Within HSE, a (110) slab of AlMn$_5$Nb$_4$ [#123] (d$_{slab}$ = 6.4 Å) is found to have a total magnetic moment per atom of 1.0 Bohr magnetons per atom.
Within GGA-PBEsol, Ni$_5$Pd$_3$ [#65] is found to have a total magnetic moment per atom of 0.5 Bohr magnetons per atom.
Within LDA, Ta2MoO6 [C2/m] is found to have a total magnetic moment per atom of 0.3 Bohr magnetons per atom.
ordered PuOI$_{0.5}$Cl$_{0.5}$ [#99] was studied in PBEsol+U+SOC, where its total magnetic moment per atom equals 1.6 Bohr magnetons per atom.
Within r²SCAN, AlCo$_2$Ti$_3$ [#123] is found to have a total magnetic moment per atom of 0.3 Bohr magnetons per atom.
FePt4Pd [P4/mmm] was studied in vdW-DF2, where its total magnetic moment per atom equals 0.6 Bohr magnetons per atom.
The (110) surface of Ir2Ni5Ga [Fmmm] (4.2 Å film) was studied in HSE12s, where its total magnetic moment per atom equals 0.9 Bohr magnetons per atom.
Within r²SCAN, a (001) slab of ZnNi$_5$Pt$_6$ [#71] (d$_{slab}$ = 17.2 Å) is found to have a total magnetic moment per atom of 0.5 Bohr magnetons per atom.
Within GGA-PBEsol, a (110) slab of Al$_3$Co$_2$Fe [#123] (d$_{slab}$ = 8.0 Å) is found to have a total magnetic moment per atom of 0.3 Bohr magnetons per atom.
NiF$_5$ [#15] was studied in LDA, where its total magnetic moment per atom equals 0.2 Bohr magnetons per atom.
AlVF$_5$ [#71] was studied in HSE, where its total magnetic moment per atom equals 0.4 Bohr magnetons per atom.
CoFe$_4$Mn$_3$ [#25] was studied in GGA-PBEsol (remark: doubtful), where its total magnetic moment per atom equals 0.1 Bohr magnetons per atom.
A (110) slab of RhIr$_2$Fe [#25] (d$_{slab}$ = 6.5 Å) was studied in HSE (remark: not the ground state), where its total magnetic moment per atom equals 1.0 Bohr magnetons per atom.
Ni$_8$Pt$_2$FeMn [#12] was studied in rev-vdW-DF2, where its total magnetic moment per atom equals 1.0 Bohr magnetons per atom.
Within HSE, a (10$\bar{1}$0) slab of Co$_5$Fe [#189] (d$_{slab}$ = 11.1 Å) (remark: doubtful: the cells may be in different spin or electronic states, so their differences needn't come from the stated change) is found to have a total magnetic moment per atom of 2.1 Bohr magnetons per atom.
A (001) film of BaY3Ru (about 13 Å thick (on the ordered crystal's own axes), with Ca for the outermost Ba) was studied in HSE, where its total magnetic moment per atom equals 0.1 Bohr magnetons per atom.